orthorhombic Sc3InBN5 [Imm2] was studied in r2SCAN+SOC, where its hole mass (harmonic mean over directions) equals 0.713 m_e.